Simulation summary

Calculations on the (21-30) surface of wurtzite InN in P63mc with r²SCAN+rVV10 yield an E_surf of 1.72 J/m^2.

Calculations on the (211) facet of HfAu2 in I4/mmm with DFT (r2SCAN) yield an E_surf of 1.57 J/m^2.

Calculations on the (100) facet of barium iron tantalate in Fm-3m with r²SCAN+U yield an E_surf of 1.21 J/m^2.

Calculations on the (10-10) surface of RbAlGeO4 in P31c with DFT (r2SCAN) yield an E_surf of 1.17 J/m^2.

With DFT (r2SCAN), we obtain for the (100) surface of Li3Ti3Ta5Co8Si8 in Amm2 (no spin) (remark: may be polar) an E_surf of 2.58 J/m^2.

Calculations on the (110) facet of Mg6Cu16Si7 in Fm-3m with DFT (PBEsol) yield an E_surf of 1.30 J/m^2.

With r²SCAN+rVV10, we obtain for the (110) facet of bismuth(III) oxide in Fd-3m an E_surf of 0.32 J/m^2.

Calculations on the (10-10) surface of Na2RhF6 in P-31m with DFT (r2SCAN) yield an E_surf of 0.32 J/m^2.